BaSCl (No. 12); LDA; min. optical phonon freq. at Γ (imag. as negative): 47.88 cm-1
Cd$_{2}$HgSSe$_{2}$ (No. 164); PET-OMAD-S (machine-learned potential); min. optical phonon freq. at Γ (imag. as negative): -36.94 cm-1